Compound; Symmetry; Case; Method; Remark; Result; experiment
NbMo8; No. 139; -; MGGAC; -; calculated band gap 0.0 eV; -
Sr2ZnAsBi; Cmc21; -; PET-OMat-S+D3(BJ) (machine-learned potential); -; bulk modulus 36 GPa; -
MgCdS2; No. 8; (010) face, film thickness 6.1 Å; r2SCAN; -; electron affinity 3.4 eV; -
TiHg; -; (101) film, thickness ~14 Å, Pd replacing the outermost Hg atoms; HSE06; doubtful; work function 3.8 eV; -
Sr2TeBr2; No. 166; sheet, thickness 1 layer; optB88-vdW; -; cleavage energy 0.2 J/m2; -
ZrPdIn2; No. 123; -; PBEsol; -; formation energy -0.5 eV/atom; -
HfNbAg; No. 129; (100) face, film thickness 8.5 Å; HSEsol+SOC; doubtful: it includes the strain energy of another functional's geometry; surface energy 2.1 J/m2; -
Ta2NbIr; P42/mmc; Ag substituting for Ir, 1 in 8; r2SCAN+D3(BJ); -; substitution energy 3.1 eV; -
LaYP2; P4/mmm; Gd substituting for Y, 1 in 8; HSE06; -; substitution energy 0.1 eV; -
Y2ScGaC2O2; No. 10; -; SevenNet-0 (machine-learned potential); -; volume 15 Å³/atom; -
SrCa2O3; No. 164; (10-10) face, film thickness 6.0 Å; r2SCAN; -; ionization energy 2.0 eV; -
Ba2RuH6; Fm-3m; -; r2SCAN; -; lattice constant a 8.032 Å; -
Ag3Ga2AlSe6; No. 82; Cd dopant on a Ga site (site 2 of 3), 1/4 substitution; PBEsol; -; substitution energy 0.9 eV; -
MgNiSi; No. 139; Ge dopant on a Si site, 1/10 substitution; r2SCAN; -; substitution energy 0.2 eV; -
HfTiIrAl8; I4/mmm; -; TM; -; density of states within about 0.4 eV of the Fermi level 0.419 states/eV per atom; -
YZr5Ti6Ir6; No. 2; two widely spaced dopants; PBEsol; -; density of states within about 0.4 eV of the Fermi level 0.812 states/eV per atom; -
ilmenite-type LiNbO3; R-3; In substituting for Nb, 1 in 8; r2SCAN+D3(BJ)-ATM; -; substitution energy 9.3 eV; -
BiGaSnTe; R3m; -; rMS-RPBEl; -; density of states within about 0.4 eV of the Fermi level 0.113 states/eV per atom; -
Sr2AuAg3Al4; No. 115; neutral Al monovacancy (site 1 of 3), 30-site supercell, all Δμ = 0 relative to the elemental phases; r2SCAN; -; formation energy 1.2 eV; -
LiVSe2; No. 160; -; r2SCAN; -; "lattice constant a 3.419 Å; lattice constant c 20.10 Å"; -
La2NiAgZn; No. 11; (010) face, film thickness 9.0 Å; HSE06; doubtful: it includes the strain energy of another functional's geometry; surface energy 0.9 J/m2; -
CaAg5In; No. 119; neutral He interstitial, 28-site supercell, all Δμ = 0 relative to the elemental phases; PBEsol; -; formation energy 1.7 eV; -
Pt3Ni4; Immm; (010) surface, 7.1 Å film; WC; -; work function 4.9 eV; -
Mg2InAl3O8; No. 12; neutral O monovacancy (next to 1 Al), 28-site supercell, all Δμ = 0 relative to the elemental phases; MACE-MPA-0 (machine-learned potential); -; formation energy 5.8 eV; -
L12 VCo3; -; Au dopant on a vanadium site, 1/8 substitution; r2SCAN+SOC; -; density of states within about 0.4 eV of the Fermi level 1.036 states/eV per atom; -
Ca2CuO3; No. 71; Te dopant on a Ca site, 1/10 substitution; PBEsol; -; density of states within about 0.4 eV of the Fermi level 0.218 states/eV per atom; -
Sc2Zr2Ag; No. 139; neutral Sc-on-Zr antisite defect, 25-site supercell, all Δμ = 0 relative to the elemental phases; HSE06; doubtful: it includes the strain energy of another functional's geometry; formation energy 0.0 eV; -
Li3PO4; No. 121; -; PBEsol; -; "lattice constant a 4.328 Å; lattice constant c 8.222 Å; density 2.497 g/cm³; mean distance to the nearest neighbour 1.706 Å; mean distance from O to its nearest neighbour 1.555 Å"; Li3PO4 (orthorhombic): density 2.46 g/cm³ (298 K)
Ni6Pd2Sn3Sb; No. 25; -; r2SCAN+rVV10; doubtful: it includes the strain energy of another functional's geometry; formation energy -0.1 eV/atom; -
Mg2HgZn5S8; No. 156; Sb dopant on a S site (site 3 of 8), 1/24 substitution; B1WC; doubtful; "net spin moment of the cell 0.000 μB; largest spin moment on one atom 0.000 μB"; -
InGa2AlS6; C2/c; (001) surface, 12.4 Å film; HSE06; -; calculated smallest direct gap 2.582 eV; -
Rb2LiAs; No. 63; (010) face, film thickness 16.4 Å; PET-MAD-S 1.6+D3(BJ) (machine-learned potential); -; surface energy 0.6 J/m2; -